First-principles data

At the r²SCAN+rVV10 level, AlV₂Se₄ (space group P1̄, No. 2) shows an energy of formation of -1.01 eV per atom.
At the r2SCAN level, Ca₂NiCu₂ (space group Cmcm, No. 63) shows a bulk modulus of 53 GPa.
At the r2SCAN level, AgTaS₃ (space group Pnma, No. 62) shows an energy of formation of -0.78 eV per atom.
According to r2SCAN, Cr5Te6 (space group R-3) has a calculated band gap of 0.00 eV.
According to r²SCAN+rVV10, Ni₂Pd₃Te₅Se₅ (space group Cm, No. 8) has a bulk modulus of 64 GPa.
According to r2SCAN, the (011̄) surface of Ni₃Pt₂ (space group P1̄, No. 2) has a surface energy of 1.76 J/m².
According to r2SCAN, PbCd₂HfO₆ (space group R3, No. 146) has a shear modulus of 46 GPa and a Young's modulus of 125 GPa.
At the r2SCAN level, Zr₃NiSi₃ (space group Cmcm, No. 63) shows a density of 6.02 g/cm³, an energy above competing phases of 12 meV/atom, a cohesive energy of 6.06 eV/atom and a states at Fermi level of 0.60 per eV per atom.
According to the study of a defect (r²SCAN, against HSE06's band edges, with one trapped carrier's self-interaction removed), a Mg_Sc center in YScS₃ (space group Pnma, No. 62) has a defect's formation energy in mid-gap, under the growth that favours it of -0.12 eV.
At the r2SCAN level, the (113̄) surface of Dy₁₅AsO₂₄ (space group P1, No. 1) shows a surface energy of 1.07 J/m².
According to r2SCAN, Na₃YIn₂S₆ (space group C2/m, No. 12) has a bulk modulus of 51 GPa.
According to r2SCAN, Ba₄CaO₄ (space group I4/m, No. 87) (remark: the magnetic order is undecided) has a net moment of 0.09 μB per atom.